DFT results

Compound	Symmetry	System	Theory	Surface energy σ [J/m2]
Mo3Ta2	I4/mmm, tetragonal	(110) face	r2SCAN+rVV10	3.29